Calculated properties

1. gas-phase dissociative ionization e⁻ + Nb(NtBu)Cl → NbCl⁺ + NtBu + 2 e⁻: ωB97M-V//ωB97X-D3(BJ) (remark: not checked against measurements) thermodynamic threshold (T = 0 K) 12.47 eV
2. SiH$_{3}$Cl on (131)-oriented C54 TiSi$_{2}$ with a mixed Si/Ti terminating layer (crystal axes chosen so that a < b < c): optB88-vdW//rev-vdW-DF2 (remark: the same calculation in rev-vdW-DF2 missed its lab check; some starts fell apart, so it may be short-lived) adsorption energy E$_{ads}$ (negative = bound) -1.51 eV, formation energy taking SiH$_{4}$(g), HCl(g) and H$_{2}$(g) as reference states -2.30 eV
3. SiCl4 adsorbed on Si(110), with one H on each top Si atom, coverage 0.80 per nm², intact: r2SCAN+rVV10 (remark: not checked against measurements) adsorption energy (negative if bound) -0.30 eV
4. elementary step acac* + N2H4* -> Hacac* + NH2NH* on the Mo(110) surface, Hacac: acetylacetone (enol), acac: acetylacetonate: harmonic transition-state theory on rev-vdW-DF2 (remark: this method missed its lab check on barriers; a lower minimum lies just before the saddle) log₁₀(k$_{1}$/s⁻¹), forward step, per site with θ = 1 for each adsorbed reactant, T = 200 °C 4.4, log₁₀(k$_{1}$/s⁻¹), forward step, per site with θ = 1 for each adsorbed reactant, T = 300 °C 5.8, log₁₀(k$_{1}$/s⁻¹), forward step, per site with θ = 1 for each adsorbed reactant, T = 400 °C 6.8
5. P21/c HfO$_{2}$ with 25% Zr on the cation sublattice in a layered arrangement that sequentially fills neighboring cation planes normal to the polar-phase a axis, unstrained Hf$_{24}$Zr$_{8}$O$_{64}$ supercell: r2SCAN+rVV10 mean Bader charge on Zr atoms 2.68 e, mean Bader charge on Hf atoms 2.72 e, mean Bader charge on O atoms -1.36 e
6. CCHCCHCHCC(a) → CHCCHCHCC(a) + C(a) on the ruthenium (10$\bar{1}$1) surface: optB88-vdW//rev-vdW-DF2 (remark: the same calculation in rev-vdW-DF2 missed its lab check) activation barrier relative to the adsorbed reactant 1.06 eV
7. Al(100) substrate with a pseudomorphic Ta coating, overlayer coverage Θ = 1 monolayer: r2SCAN+rVV10 WF 5.41 eV, nearest-neighbour distance between first-layer atoms and substrate Al atoms 2.79 Å, absolute value of the Hirshfeld-projected spin moment per atom, top layer 0.00 μB, d-band center (ε$_{d}$) of the topmost layer relative to E$_{F}$ 0.80 eV
8. the gas-phase protolysis MoO2I2 + CH3OH → MoO2(CH3O)I + HI: r2SCAN-D4//ωB97X-D3(BJ) (remark: the same calculation in ωB97M-V missed its lab check on transition metals' reaction enthalpies) molar reaction enthalpy Δ$_{r}$H at T = 298 K 2.2 kJ mol⁻¹
9. the gas-phase ion-pair formation e⁻ + BO2 → BO⁻ + O⁺ + e⁻: r2SCAN-D4//ωB97X-D3(BJ) (remark: not checked against measurements) thermodynamic threshold (T = 0 K) 17.17 eV
10. gaseous Si(GeH3)(OMe)3, name: (germyl)trimethoxysilane: binary-encounter-Bethe (BEB) theory on Hartree-Fock orbitals with an ωB97M-V threshold (remark: not checked against measurements) maximum of the total ionization cross section σ$_{ion}$(E) for electron collisions 19.0 Å², electron energy E$_{max}$ at peak ionization cross section 80 eV
11. wurtzite CdSe (space group P63mc), Ge on Se's site: r2SCAN+rVV10 with HSE06 band edges (remark: may be too deep; such peaks were too low in GaN) emission peak energy for radiative electron capture in charge state +1 0.55 eV
12. gallium zinc oxide (amorphous, 1 Ga per 5 Zn), O atom (bonded to 1 Ga and 3 Zn at 1.94 to 2.00 Å), quenched sample no. 2, free of defects: HSE06 on r2SCAN geometries (remark: such values missed their lab check; a learned potential made the glass) nuclear quadrupole coupling constant C_Q of ¹⁷O -2.86 MHz
13. zinc blende AlN co-doped with 12.5% Zn and 12.5% Ti on the cation sites, σ = 0, single SQS configuration, Al$_{36}$Zn$_{6}$Ti$_{6}$N$_{48}$: HSE06 on r2SCAN+rVV10 geometries (remark: not checked against measurements) relative energy with respect to the wurtzite phase 18.1 meV per formula unit
14. reaction Ni(iPr-dad)2(g) + Al(CH3CH(CH2)CH3)3(g) → NiAl(s) + 8 CH3CCH(g) + 4 HCN(g) + 23/2 H2(g), iPr-dad: 1,4-diisopropyl-1,4-diazabutadiene: ωB97M(2) with measured sublimation enthalpies and rev-vdW-DF2's formation energy of the solid (remark: the same calculation in ωB97M-V missed its lab check) ΔH$_{r}$ at 298 K 22.77 eV
15. gaseous Mg(SH)⁻, singlet, anion of: (sulfanyl)magnesium: ωB97X-D3(BJ) harmonic normal-mode frequency no. 1 of 3 counted from the lowest 301 1/cm, harmonic normal-mode frequency no. 2 of 3 counted from the lowest 386 1/cm, harmonic normal-mode frequency no. 3 of 3 counted from the lowest 2717 1/cm
16. initially bare Cu(110), after adsorbing 8.4 F per nm², reaction F(g) → F(surface), 0.72 nm² cell: RPBE//r2SCAN+rVV10 (remark: r2SCAN+rVV10 missed its lab check) mean differential reaction energy over the range from zero to this coverage -3.58 eV
17. polar orthorhombic hafnium oxide (space group Pca2$_{1}$, #29), silicon dopant on a hafnium site neighboring a carbon dopant on an oxygen site (Si$_{Hf}$–C$_{O}$), lowest-energy configuration for each charge state: HSE06 hybrid DFT (remark: the supercell may bias an open shell's anisotropy; not checked against measurements) CTL (+1/-2) referenced to the valence band edge, cell volume changed hydrostatically by -1.5% 3.618 eV, CTL (+1/-2) referenced to the valence band edge, cell volume changed hydrostatically by +1.5% 3.546 eV, (+1/-2) charge transition level above the VBM at -2% biaxial strain in the (001) plane 3.485 eV, (+1/-2) charge transition level above the VBM at +2% biaxial strain in the (001) plane 3.634 eV, defect level E(+1/-2) − E$_{v}$, uniaxially stressed along [100] to -1% strain 3.550 eV, defect level E(+1/-2) − E$_{v}$, uniaxially stressed along [100] to +1% strain 3.607 eV
18. Sc-substituted GaN in the rocksalt structure (Sc cation-site fraction 37.5%), σ = 0, single SQS configuration, Ga$_{30}$Sc$_{18}$N$_{48}$: r2SCAN+rVV10 (remark: the same calculation in HSE06 missed its lab check) calculated E$_{gap}$ (counting any defect levels) 2.04 eV
19. gaseous Ta(NEt2)⁺, quartet, rearranged, cation of: (diethylamido)tantalum: B2GP-PLYP-D3(BJ)//ωB97X-D3(BJ) (remark: the doublet is spin-contaminated, so the true gap may differ much; a ground state's spin is unsure) electronic energy of the S = 1/2 state relative to the S = 3/2 state 0.15 eV
20. gaseous FeH(CO)4⁻, singlet, anion of: tetracarbonylhydridoiron: ωB97X-D3(BJ) Hirshfeld atomic charge of Fe -0.19 e, Hirshfeld atomic charge of H -0.06 e, least positive net Hirshfeld charge on one coordinated CO -0.20 e, most positive Hirshfeld fragment charge of any coordinated CO -0.15 e
21. CH$_{2}$NH$_{2}$_ads → CH$_{2}$NH_ads + H_ads on silicon-terminated tetragonal WSi$_{2}$(112): harmonic transition-state theory on rev-vdW-DF2 (remark: this method missed its lab check on barriers) log10 of the forward rate constant in s⁻¹ at 200 °C 3.8, log10 of the forward rate constant in s⁻¹ at 300 °C 5.4, log10 of the forward rate constant in s⁻¹ at 400 °C 6.5, common logarithm of the rate constant of the back reaction in s⁻¹ per site, at 300 °C and unit coverages 1.6
22. the gas-phase dissociation ZrCl3(NEtMe) → ZrCl2(NEtMe) + Cl: B2GP-PLYP-D3(BJ)//ωB97X-D3(BJ) (remark: not checked against measurements) dissociation energy at 0 K 5.10 eV
23. amorphous InGaZnO_x (In/Ga/Zn molar ratio 2/2/1), H atom (of a hydroxyl; nearest O at 0.993 and 1.78 Å; its O has In at 2.24 Å (which has 5 O), In at 2.25 Å (6 O), In at 2.37 Å (6 O)) at interstitial H (charge -1; as a hydroxyl; nearest metals In at 2.6 Å, In at 2.8 Å, In at 2.9 Å, Ga at 3.0 Å and In at 3.1 Å): LAK on r2SCAN geometries (remark: such values missed their lab check, which had only other elements; a learned potential made the glass; the structure isn't a minimum in HSE06; metals trap two of the electrons, and in HSE06 such forms are almost never as stable as charge +1; includes a lasting rearrangement of the glass) ²H C_Q 0.212 MHz, EFG asymmetry parameter η 0.07
24. addition of neutral C$_{6}$H$_{8}$O$_{7}$ to [Ge(OH)$_{4}$] yielding [Ge(C$_{6}$H$_{6}$O$_{7}$)(OH)$_{2}$(H$_{2}$O)$_{2}$] in aqueous medium, ligand, in any protonation state: citrate: PBE0-D3(BJ)/SMD//B3LYP-D4 with 12 explicit outer waters (remark: not checked against measurements, and ωB97M-V/SMD's mean absolute error on binding constants is 1.8 log units) common logarithm of the reaction equilibrium constant at 25 °C 0.8